| formula | symmetry | theory | elastic constant C44 [GPa] | Poisson's ratio (Hill average) | longitudinal speed of sound in a polycrystal [km/s] | transverse speed of sound in a polycrystal [km/s] | elastic Debye temperature [K] |
|---|---|---|---|---|---|---|---|
| AlBiFe2O6 | R3, #146 | MACE-MPA-0 (machine-learned potential) | 54.91 | 0.328 | 6.068 | 3.072 | 454.3 |